At the r2SCAN level, YInSi (space group Cmcm) shows a width of the energy range where the principal components of Re ε differ in sign of 0.00 eV and an absorptive part ε$_2$ of the interband dielectric function averaged from 800 to 2500 nm of 43.

At the r2SCAN level, La$_2$NiRu (space group Amm2) shows a width of the energy range where the principal components of Re ε differ in sign of 0.00 eV and an absorptive part ε$_2$ of the interband dielectric function averaged from 800 to 2500 nm of 51.